How well do first-principles methods describe schuetteite (Hg3SO6) (P3121)?

Lattice constant a: calculated: r²SCAN+D3(BJ) 7.097 Å | experiment: 7.049 Å (trigonal)
Formation energy: calculated: r²SCAN+rVV10 -0.931 eV/atom | experiment: -932.4 kJ/mol, or -0.9664 eV/atom (formation enthalpy, schuetteite, 298.15 K)
Density: calculated: r²SCAN+D3(BJ) 8.328 g/cm³; r²SCAN+rVV10 8.42 g/cm³ | experiment: 8.41 g/cm³ (pycnometer); 8.32 g/cm³ (trigonal, experimental density); 8.52 g/cm³ (trigonal, calculated from X-ray cell); 8.36 g/cm³ (schuetteite, calculated from lattice constants, X-ray cell)